Computed values

Within rev-vdW-DF2//r2SCAN+rVV10, GaN(101̄0) with one F atop each top-layer Ga and one H atop each top-layer N, after 1.0 HF/nm² uptake (0.99 nm² supercell) is found to have a vacuum potential energy step change from the unmodified surface, relative to the deep-slab potential of 0.06 eV.
Within r²SCAN, diffusion of Sn along the (101̄2)[12̄10] symmetric tilt GB in hcp Ru (remark: this method missed its lab check) is found to have an energy change on segregation from the lowest-energy site in bulk Ru (negative if energetically favourable) of -0.50 eV.
the reaction TiCp2* + H* → Ti(Cp)* + CpH* on Si/Ti-terminated C54-TiSi2(131) (axes a < b < c) was studied in harmonic transition-state theory on RPBE//rev-vdW-DF2 (remark: only an estimate, as no saddle converged), where its log10(k_rev/s⁻¹) at 300 °C, per site at unit coverages equals 1.7.
Within RPBE//r2SCAN+rVV10, the reaction O-H* + O-ZnMe* → (O)2Zn* + CH4 (later ligand exchange; following O-H* + ZnMe2 → O-ZnMe* + CH4; the grafted Zn is bonded to one O and one OH of the surface) on hexagonal (wurtzite) ZnO(0001), hydroxylated with 5.6 bridging OH per nm² (cell area 1.08 nm²) (remark: not checked against measurements; may be largely strain; the polar slab has an unscreened field) is found to have a reaction energy to the separated products of 0.77 eV, a ΔE to the adsorbed products (before desorption) of 0.87 eV and a desorption energy of the gaseous byproduct of -0.10 eV.
nickel monoaluminide (Pm3̄m, cubic) (under (110)[11̄0] shear, all other stress components relaxed) was studied in r²SCAN, where its d(Ni–Ni) (most elongated Ni–Ni bond, shear strain γ = 17.5%) equals 3.179 Å, its d(Ni–Ni) (most elongated Ni–Ni bond, shear strain γ = 21%) equals 3.250 Å, its d(Ni–Ni) (most elongated Ni–Ni bond, shear strain γ = 24.5%) equals 3.323 Å, its d(Ni–Ni) (most elongated Ni–Ni bond, shear strain γ = 28%) equals 3.396 Å, its d(Ni–Ni) (most elongated Ni–Ni bond, shear strain γ = 31.5%) equals 3.471 Å and its d(Ni–Ni) (most elongated Ni–Ni bond, shear strain γ = 35%) equals 3.545 Å.
A substitutional nitrogen impurity at the oxygen site (N_O) in hexagonal lanthana (total spin moment of 2 μB in the +3 charge state and 1 μB in the +2 charge state) was studied in HISS (remark: one charge is never the lowest (negative U); the host also self-traps holes; such barriers missed their lab check, and real ones can be far lower), where its classical barrier for hole capture at charge state +2 (configuration-coordinate diagram) equals 0.08 eV and its activation barrier for capture of a hole at charge +2, Marcus model equals 0.08 eV.
Within ωB97M-V/C-PCM//B3LYP-D4, the Si-Ge oxidation reaction of SiF₃-Ge(GeH₃)₃ (a molecular model of SiGe) with aqueous peroxyacetic acid (3 extra explicit H2O, [etchant] = 1 M, multistep oxidation pathway) (remark: this method missed its lab check) is found to have a ΔG of the reactant complex vs. separated reactants (25 °C) of 32.0 kJ mol⁻¹, a ΔG at 25 °C from the separated reactants to the first transition state (Si–O bond formation with hydrogen transfer) of 44.0 kJ mol⁻¹, a ΔG of the first intermediate (adduct) vs. separated reactants at 25 °C of 48.5 kJ mol⁻¹, a ΔG‡(TS2) with respect to the separated reactants for Si–O bond formation at 25 °C of 70.8 kJ mol⁻¹, a G_rel of intermediate 2 (adduct, 25 °C, reference: reactants at infinite separation) of 35.3 kJ mol⁻¹ and a Gibbs energy of the third transition state relative to the separated reactants (Ge-O forms, Si-Ge breaks and O-O breaks, 25 °C) of 58.8 kJ/mol.
Within HSE06 + one-dimensional multiphonon theory, hydrogen in an interstitial position next to a substitutional niobium impurity at the hafnium site (Hᵢ–Nb_Hf) in monoclinic hafnia (spin-polarized, total moment 0 μB at charge state +2 and 1 μB at charge state +1, not the lowest-energy structure but a metastable one at charge state +1) (remark: the pair isn't bound at some charges; from an extrapolated curve; other routes probably dominate; such values missed their lab check badly, and real capture can be far faster) is found to have a direct non-radiative multiphonon capture cross-section for electrons at 300 K, defect initially in charge state +2 of 1.8e-17 cm², a direct non-radiative multiphonon capture cross-section for electrons at 150 K, defect initially in charge state +2 of 1.6e-17 cm², a direct non-radiative multiphonon capture cross-section for electrons at 450 K, defect initially in charge state +2 of 3.4e-17 cm², a Cn (300 K, direct multiphonon capture, defect charge q = +2 before capture) of 1.6e-10 cm³/s and an Ea of the electron capture cross section around 300 K, defect initially in charge state +2 of 0.03 eV.
Within rev-vdW-DF2, the reaction Sc(MeCp)3* → Sc(cyclo[C(CH2)CHCHCHCH])(MeCp)2* + H* on Al/Sc-terminated Al3Sc(111) precovered with 6.9 CH3 per nm² (supercell area of 2.03 nm²) (remark: the surface itself rearranges; the layer rearranges into a higher form than its reference, and a lower one may exist) is found to have a breaking C-H bond distance at the TS of 1.65 Å, a magnitude of the TS imaginary frequency with the slab atoms held fixed of 1090 cm^-1, a Bader charge on the adsorbate in the transition state (net) of -0.81 e and a ΔE_ZPE‡ for the forward reaction of -0.20 eV.
Within HSE06 on r2SCAN geometries, a Zn atom (neighbours O at 1.98, 2.01, 2.08 and 2.12 Å; H at 1.68 Å; nearest metal Zn at 2.74 Å; 1.68 Å from the defect) at an O vacancy holding one H (charge -1; as H on metal; the missing O was bonded to 1 In, 1 Ga and 1 Zn; nearest metals Ga at 1.5 Å, In at 1.9 Å, Zn at 2.4 Å, Ga at 3.4 Å and Ga at 3.6 Å) in amorphous In-Ga-Zn-O (In:Ga:Zn = 2:1:1) (remark: such values missed their lab check; a learned potential made the glass; it may ionize in a larger cell; metals trap two of the electrons, and in HSE06 such forms are almost never as stable as charge +1) is found to have a C_Q(⁶⁷Zn) of 12.1 MHz and a ηQ of 0.65.
Within GGA-PBEsol, an ordered alloy formed by replacing 1 out of every 16 Ge atoms with O in germanium (Fd3̄m, cubic) (uncharged Imm2 Ge₁₅O, stretched in the [111] direction, transverse and shear stresses relaxed) (remark: not checked against measurements; the cell distorts with no load, and only one orientation of that was followed; earlier instabilities weren't tested) is found to have an ideal tensile strength (first maximum of the true stress) of 10.3 GPa, an engineering strain corresponding to the ideal tensile strength of 15.6 % and a change in ideal tensile strength relative to the pure host of -24.3 %.
Within r²SCAN, Ar trapped at a vacancy of Ir in IrAl (Pm-3m) (Ar next to 8 Al and 6 Ir) (remark: not checked against measurements; the real crystal is probably full of vacancies, unlike this ideal one; the small cell strains the interstitial, raising its energy) is found to have a binding energy of interstitial argon to the vacancy excluding ZPE (positive for attraction) of 6.96 eV and a binding energy Eb between the vacancy and the Ar interstitial (zero-point vibrations included, positive if binding is favourable) of 6.99 eV.
Within r2SCAN on HSE06 geometries, a substitutional phosphorus impurity at the silicon site next to a substitutional boron impurity at the carbon site (P_Si–B_C) in 4H-silicon carbide (4H polytype, charge +1, spin 1/2, on the quasi-cubic site of C and the quasi-cubic site of Si, about C1 symmetry, nucleus: Si with 3 C at 1.88 to 1.90 Å and 1 B at 1.95 Å, 1.95 Å from the atom with the most spin) is found to have an atomic spin population (Voronoi partitioning) of 0.000 electrons.
Within HSE, the Zr_Si defect near the orthorhombic Hf₀.₅Zr₀.₅O₂(100)/amorphous SiO₂ interface (z = 1.5 Å into a-SiO₂ (z = 0 at interface 1), bonding neighbors: 4 O) (remark: one site in one model; one charge is only metastable; this method missed its lab check) is found to have a vertical level for charge -2 → -1 above the VBM of orthorhombic Hf₀.₅Zr₀.₅O₂ of 4.51 eV, a reorganisation energy released in charge state -1 after vertical charge transition from -2 of 1.24 eV and a total mass-weighted displacement, -1/-2 of 5.3 amu^½ Å.
Within HSE, a substitutional nickel impurity at the tin site (Ni_Sn) in rutile tin dioxide (P4₂/mnm, tetragonal) (charge -2, spin 1, about D2h symmetry, nucleus: Sn with 6 O at 2.01 to 2.09 Å, 3.68 Å from the atom with the most spin, mean of 4 alike) is found to have an atomic spin population (Voronoi partitioning) of 0.002 electrons, an integrated s spin density inside the atomic PAW sphere of 0.002 electrons and a p contribution to the site's PAW-sphere spin magnetisation of 0.001 electrons.
Substitutional tin next to substitutional beryllium (Sn_C–Be_C) in carbon (Fd3̄m, cubic) (most favourable atomic arrangement for each defect charge) was studied in HSE, where its min eig(Pij), elastic dipole tensor, q = -1, EF − E_VBM = 0 (positive for expansion) equals 38.7 eV, its second-largest principal value of the elastic dipole tensor Pij at q = -1 with the Fermi level at the valence band edge (positive sign for expansion) equals 59.1 eV and its maximum principal elastic dipole, charge -1, EF − E_VBM = 0 (positive for expansion) equals 59.1 eV.
Within GGA-PBEsol, Zn at the Σ9 symmetric tilt grain boundary with [11̄0] tilt axis and (114) habit plane in fcc Cu (one solute per 1.08 nm² of boundary area) (remark: only its sign in r2SCAN was checked against measurements) is found to have a solute-induced change in the work of separation per solute atom in the Rice-Wang model, lowest-energy site on either fracture surface (negative = embrittling) of -0.22 eV.
Ti on In's site next to interstitial O in bixbyite In2O3 (Ia-3) (charge -1, on the In site with 6 O at 2.13 to 2.23 Å, atom: O with 1 Ti at 1.81 Å and 2 In at 2.14 to 2.22 Å, part of the defect) was studied in r²SCAN, where its ground-state Bader charge of O equals -1.15 e and its change in O Bader charge relative to the perfect crystal equals 0.14 e.
Within ωB97M-V/SMD//B3LYP-D4, Si–O bond cleavage in SiF₃-OSiH₃ (a cluster model of SiO₂) by H₃PO₄ together with H₃O⁺ in aqueous solution (associative mechanism, 3 additional explicit waters, preformed etchant complex at 1 mol/L) (remark: this method missed its lab check; rough, as its top isn't a saddle) is found to have a gas-phase electronic contribution to the activation free energy at 25 °C of 20.7 kJ mol⁻¹, a ΔΔG‡_solv (continuum model, 25 °C) of -24.5 kJ mol⁻¹, a ΔZPE term of the free-energy barrier ΔG‡ at 25 °C of 8.4 kJ mol⁻¹, a thermal enthalpy contribution to ΔG‡ at 25 °C of 0.4 kJ mol⁻¹ and an entropic contribution (−TΔS‡) to the Gibbs free energy of activation at 25 °C of 55.8 kJ mol⁻¹.
Within harmonic transition-state theory on r2SCAN+rVV10//rev-vdW-DF2, the reaction AlI3* → AlI2* + I* on Al-terminated θ-CuAl2(001) precovered with 2.2 Me-amd per nm² (1.83 nm² cell, Me-amd: N,N'-dimethylacetamidinate) (remark: the same calculation in rev-vdW-DF2 missed its lab check on clean surfaces' barriers; the layer has a lower arrangement that the search missed; the layer rearranges into a higher form than its reference, and a lower one may exist; may be too fast, as any rise to the separated fragments isn't counted) is found to have a log10 γ (reaction probability per gas-phase collision with the surface, no blocking by the layer, 300 °C) of 0.0.
an ordinary Ge-Ge bond near the interface between GeO₂ and Ge(001) (model 2) (0.0 Å into the Ge from interface 1, total charge 0, reaction: Ge-Ge + H2O → Ge-OH + H-Ge) was studied in HISS + transition-state theory with a kT/h prefactor (remark: one path at one site in one model; the bonds that change differ from those named; not checked against measurements), where its log10(k_forward [s⁻¹]), ZPE included, at 125 °C equals -10.5, its log10(k_forward [s⁻¹]), ZPE included, at 400 °C equals -0.7, its log10 k_−1 (k_−1 in s⁻¹, reverse step, ZPE-corrected) at 125 °C equals -2.2 and its log10 k_−1 (k_−1 in s⁻¹, reverse step, ZPE-corrected) at 400 °C equals 4.2.
As on O's site in monoclinic ZrO2 (P21/c) (on the O site with 3 Zr neighbours at a mean 2.09 Å, net spin 0 μB at charge +3 and 1 μB at charge +2, in a metastable form at charge +3) was studied in HISS (remark: it has rearranged away from the named sites; one charge is never the lowest (negative U); such values missed their lab check), where its vertical PL energy, conduction band electron captured by the defect at q = +3 equals 1.12 eV and its vertical defect-to-conduction-band transition energy, initial charge +2 equals 4.47 eV.
the reaction Ir(EtCp)(chd)* + O* → Ir(cyclo[CH2CHCHCHCHCH])(EtCp)* + OH* on Ir(100) (chd: 1,3-cyclohexadiene) was studied in harmonic transition-state theory on optB88-vdW//rev-vdW-DF2 (remark: the same calculation in rev-vdW-DF2 missed its lab check on barriers; an adsorbate's ring lies on the surface, and has nearly left its metal; a lower path, on which other bonds change too, may exist), where its log10(k_rev/s⁻¹) at 300 °C, per site at unit coverages equals -29.1.
the gas-phase dissociation CrO2H(NMe2)⁺ (rearranged) → CrO2H + NMe2⁺ (rearranged) was studied in ωB97M-V//ωB97X-D3(BJ) (remark: not checked against measurements; unsure, as CCSD(T) disagrees; the double hybrid and the other functionals disagree; spin-contaminated), where its dissociation energy at 0 K equals 2.25 eV.
The reaction AlCl3(PEt3)2* + 3 H* (on O) → Al vacancy holding 3 H + AlCl3(PEt3)2(g) at a top Al atom (originally bonded to 3 O) on α-Al₂O₃ (0001), clean surface (1.37 nm² supercell) was studied in rev-vdW-DF2//r2SCAN+rVV10 (remark: not checked against measurements; a state may be metastable; crowded by its periodic images), where its energy cost of releasing the etch product from the surface into the gas phase equals 2.42 eV.
Within r2SCAN+rVV10, a substitutional palladium impurity at the aluminum site (Pd_Al) in Al₂SbAs (P4̄m2, tetragonal) (ordered alloy) (remark: the spin is unsure) is found to have an unpaired electron number in the q = +1 state of 0.0, an unpaired electron number in the q = 0 state of 1 and a Pd site-projected magnetic moment inside the PAW augmentation sphere, defect charge 0 of 0.31 μB.
Within r2SCAN with HSE06 band edges, arsenic in an interstitial position (Asᵢ) in hafnium silicate (I4₁/amd, tetragonal) (remark: a lower state may be missing; a charge may not be stable; an unsure finite-size correction; the carriers may be the host's own; the host's gap may be too narrow; the carriers probably lie mostly on the host's atoms) is found to have a transition level (3-/5-) above Ev of 7.10 eV and a transition level (3-/5-) below Ec of 0.14 eV.
Within r²SCAN, chromium segregated at the Mo(001)∥TiN(001) coincidence interface (substitutional on Mo (3.1 Å from the interface plane, one solute per 0.79 nm²), 8:9 commensurate cells, misorientation 45°, TiN strains -0.7% and -0.7%) (remark: not checked against measurements; an idealized interface, with no sites tried inside the TiN) is found to have a segregation energy relative to a substitutional site in bulk Mo (negative = favorable segregation) of -0.33 eV.
Within ωB97M-V/C-PCM//B3LYP-D4 with no outer waters, the aqueous equilibrium [WO₃(OH)]⁻ + C₇H₆O₃ ⇌ [WO₂(C₇H₄O₃)(OH)(H₂O)]⁻ (ligand, in any protonation state: salicylate) (remark: not checked against measurements, and ωB97M-V/SMD's mean absolute error on binding constants is 9.3 log units) is found to have a logarithm of the equilibrium constant (log_10 K) at 25 °C of 4.3.
Boron trapped by the silicon vacancy in trimolybdenum silicide (Pm3̄n, cubic) (B coordinated by 12 Mo, vacancy formation energy included, referenced to α-rhombohedral B and elemental Si) was studied in r2SCAN+rVV10 on rescaled r2SCAN geometries (remark: not checked against measurements), where its heat of solution without zero-point correction equals 1.92 eV.
a threefold-coordinated Si atom with one dangling bond and three Si neighbours, near the interface between Al₂O₃ and Si(001) (0.5 Å into the Si from interface 2, the lower (001) face of Si against Al2O3, total charge 0, reaction: among the atoms of Si• + HCl, a step that breaks O-H) was studied in RPBE (remark: one path at one site in one model; the start was held apart, and is no minimum; the path dips below its end; the start differs between HSE06 and r2SCAN; not checked against measurements), where its energy of the final state relative to the initial state equals 0.34 eV.
Within r²SCAN, a single N atom inserted into amorphous Mo₂C (in the deepest energy well of each simulation box, averaged over boxes) (remark: a most stable site has a host atom moved to another place, and a lower one may have been missed; a learned potential made the glass) is found to have a shortest N–host distance of 2.05 Å and a nitrogen coordination number of 5.7.